DFT results

crystal; space group; functional; enthalpy of mixing ΔH_mix from the P42/mnm end members SnO2 and GeO2 [meV/atom]
Sn3GeO8; Immm, No. 71; rigid-ion Morse (force field); 29.19
SnGeO4; I4_1md, No. 109; rigid-ion Morse (force field); 44.59